Computed values

With LDA, we obtain for a GeSiW(100) slab (Ibam, orthorhombic) (12.0 Å thick film) (remark: doubtful: it includes the strain energy of another functional's geometry) a surface energy of 2.33 J/m². With r2SCAN, we obtain for a SSeSn2(11-20) slab (R-3m, rhombohedral) (8.3 Å thick film) an ionization potential of 4.67 eV.